{"formula": "Si-for-C substitution in the near-interface region of the SiO2/4H-SiC(1-100) stack", "case": "in 4H-SiC, d = 1.9 Å from interface 1, site CN = 4 (Si)", "xc": "HSE", "remark": "one site in one model; this method missed its lab check", "vertical +1-to-0 level measured from the valence band maximum of 4H-SiC [eV]": 0.71, "ionic relaxation energy in charge state 0 after a vertical transition from charge state +1 [eV]": 0.46, "vertical 0-to-+1 level measured from the valence band maximum of 4H-SiC [eV]": -0.06, "ionic relaxation energy in charge state +1 after a vertical transition from charge state 0 [eV]": 0.32, "configuration coordinate displacement ΔQ for the +1/0 transition [amu^½ Å]": 0.9}